Simulation summary

r2SCAN with semicore states gives an In atom (bonded to 6 O at 2.08 to 2.42 Å) in a-In–Ga–Zn–O with cation ratio In:Ga:Zn = 4:2:3 (defect-free, quenched sample 6) (remark: such values missed their lab check, which had only other elements; a learned potential made the glass) a C_Q (e²qQ/h) of ¹¹⁵In of -160 MHz. HSE06 on r2SCAN geometries gives an In atom (bonded to 5 O at 2.05 to 2.23 Å) in a-In–Ga–Zn–O with cation ratio In:Ga:Zn = 2:1:1 (defect-free, quenched sample 1) (remark: such values missed their lab check, which had only other elements; a learned potential made the glass) a C_Q (e²qQ/h) of ¹¹⁵In of -266 MHz.